Simulation summary

interstitial Ag atom in organosilicate glass (SiCOH) with CH3:Si = 1:1, net charge 0, mean of the cells by HSE06 on r2SCAN geometries (remark: not checked against measurements; the glass is a bond-switching model) => E_m for migration 10 Å away from the lowest-energy site 0.52 eV
Ir interstitial in a-ZrSiO4, net charge 0, mean of the cells by DD-PBE0 on r2SCAN geometries (remark: not checked against measurements; a learned potential made the glass; a lower path may be missing) => E_m for migration 10 Å away from the lowest-energy site 2.23 eV